| Compound | Symmetry | Theory | Result |
|---|---|---|---|
| tetragonal Sc2PSe | P4/mmm | WC | near-Fermi-level density of states (DOS, window half-width ≈ 0.2 eV) 0.388 states/eV per atom; mean Fermi speed 6.342 10⁵ m/s |
| tetragonal Ag2CuSbSe4 | I-42m | r2SCAN | near-Fermi-level density of states (DOS, window half-width ≈ 0.2 eV) 0.172 states/eV per atom |
| tetragonal Ni5GeSi | P4/mmm | PET-OMat-S (machine-learned potential) | shear modulus (VRH average) 77.63 GPa; aggregate Young's modulus Y (VRH) 204.2 GPa; C11 258.9 GPa; C12 133.6 GPa; C13 155.3 GPa; C33 252.8 GPa |
| monoclinic Nb8Ni3Ru | C2/m | r²SCAN+rVV10 | volume per atom 16 Å³/atom |